Sc2GaCu3O6 (C2/m) by r2SCAN meta-GGA => mean Sc–neighbor distance (6 nearest neighbors) 2.121 angstrom, mean Ga–neighbor distance (6 nearest neighbors) 2.006 angstrom
YSc2Cu3O6 (C2/m) by HSE06 hybrid DFT => mean Sc–neighbor distance (6 nearest neighbors) 2.130 angstrom, mean Y–neighbor distance (6 nearest neighbors) 2.259 angstrom
Lu2ScS4 (Cm) by r2SCAN meta-GGA => mean Sc–neighbor distance (6 nearest neighbors) 2.620 angstrom, mean Lu–neighbor distance (6 nearest neighbors) 2.665 angstrom
CuScW2O8 (C2/c) by HSE06 hybrid DFT => mean Sc–neighbor distance (6 nearest neighbors) 2.115 angstrom